Simulation summary

* CoIn$_{3}$Pd$_{12}$ (P4/mmm): DFT (r2SCAN) electronic density of states at the Fermi level N(E$_{F}$) 0.78 per eV per atom
* Ca3AuIn3Sn2 (P-62m): DFT (r2SCAN) electronic density of states at the Fermi level N(E$_{F}$) 0.19 per eV per atom
* HfMgZr$_{2}$ (P4/mmm): DFT (r2SCAN) electronic density of states at the Fermi level N(E$_{F}$) 0.96 per eV per atom
* Fe$_{3}$MnTi$_{2}$ (P6$_{3}$/mmc): DFT (r2SCAN) electronic density of states at the Fermi level N(E$_{F}$) 0.47 per eV per atom
* CoAu2Sn6 (P21/c): DFT (r2SCAN) electronic density of states at the Fermi level N(E$_{F}$) 0.47 per eV per atom
* Rh$_{5}$Sc$_{3}$Si$_{2}$ (P4/mbm): DFT (r2SCAN) electronic density of states at the Fermi level N(E$_{F}$) 0.26 per eV per atom
* SiTi$_{5}$ (Cmmm): DFT (r2SCAN) electronic density of states at the Fermi level N(E$_{F}$) 0.73 per eV per atom
* Ni2CuSb (I4/mmm): DFT (r2SCAN) electronic density of states at the Fermi level N(E$_{F}$) 0.47 per eV per atom
* CeCu4Al8 (I4/mmm): DFT (r2SCAN) electronic density of states at the Fermi level N(E$_{F}$) 0.29 per eV per atom
* FeMgPtRh (F$\bar{4}$3m): DFT (r2SCAN) electronic density of states at the Fermi level N(E$_{F}$) 0.83 per eV per atom
* PdPt$_{2}$Zn$_{3}$Zr$_{3}$ (P$\bar{6}$2m): DFT (r2SCAN) electronic density of states at the Fermi level N(E$_{F}$) 0.57 per eV per atom
* AgTeSe2 (I4mm): DFT (r2SCAN) electronic density of states at the Fermi level N(E$_{F}$) 0.30 per eV per atom
* cubic Laves phase Pt$_{2}$Pu: DFT (r2SCAN) electronic density of states at the Fermi level N(E$_{F}$) 0.90 per eV per atom
* AlCuNi$_{6}$ (P4/mmm): DFT (r2SCAN) electronic density of states at the Fermi level N(E$_{F}$) 0.68 per eV per atom
* PdScZr$_{2}$ (I4/mmm): DFT (r2SCAN) electronic density of states at the Fermi level N(E$_{F}$) 1.03 per eV per atom
* rock-salt lanthanum monoxide: DFT (r2SCAN) electronic density of states at the Fermi level N(E$_{F}$) 0.52 per eV per atom
* La2PBr2 (P-3m1): r2SCAN+rVV10 electronic density of states at the Fermi level N(E$_{F}$) 0.33 per eV per atom
* Ca$_{2}$Ge$_{2}$Pd (C2/m): DFT (r2SCAN) electronic density of states at the Fermi level N(E$_{F}$) 0.35 per eV per atom
* Bi$_{2}$Mg (Cmcm): r2SCAN+rVV10 electronic density of states at the Fermi level N(E$_{F}$) 0.41 per eV per atom
* CoNi$_{4}$Ti$_{5}$ (P4/mmm): DFT (r2SCAN) electronic density of states at the Fermi level N(E$_{F}$) 0.87 per eV per atom
* BiGeS$_{5}$Sr$_{2}$ (Cmc2$_{1}$): r2SCAN+rVV10 electronic density of states at the Fermi level N(E$_{F}$) 0.039 per eV per atom
* Co$_{2}$CuY$_{2}$ (C2/c): DFT (r2SCAN) electronic density of states at the Fermi level N(E$_{F}$) 0.52 per eV per atom
* ordered Ni$_{3}$Ge$_{0.25}$Si$_{0.75}$ (P4/mmm): DFT (r2SCAN) electronic density of states at the Fermi level N(E$_{F}$) 0.51 per eV per atom
* Ga$_{3}$In$_{5}$Mg$_{3}$ (P$\bar{6}$2m): DFT (r2SCAN) electronic density of states at the Fermi level N(E$_{F}$) 0.39 per eV per atom
* UV2Al20 (Fd-3m): DFT (r2SCAN) electronic density of states at the Fermi level N(E$_{F}$) 0.39 per eV per atom
* Co$_{2}$Pt (I4$_{1}$/amd): DFT (r2SCAN) electronic density of states at the Fermi level N(E$_{F}$) 0.80 per eV per atom
* SrZn (Pm$\bar{3}$m): DFT (r2SCAN) electronic density of states at the Fermi level N(E$_{F}$) 0.66 per eV per atom
* Ge$_{2}$IrTi$_{6}$ (P$\bar{6}$2m): DFT (r2SCAN) electronic density of states at the Fermi level N(E$_{F}$) 0.57 per eV per atom
* Al$_{9}$Sc$_{2}$Ti (P4/mmm): DFT (r2SCAN) electronic density of states at the Fermi level N(E$_{F}$) 0.30 per eV per atom
* GaNi$_{2}$ (P6$_{3}$/mmc): DFT (r2SCAN) electronic density of states at the Fermi level N(E$_{F}$) 0.39 per eV per atom
* In$_{3}$La$_{2}$Ni$_{4}$ (Cmce): DFT (r2SCAN) electronic density of states at the Fermi level N(E$_{F}$) 0.63 per eV per atom
* AgO$_{6}$Pt$_{2}$ (P$\bar{3}$1m): DFT (r2SCAN) electronic density of states at the Fermi level N(E$_{F}$) 0.59 per eV per atom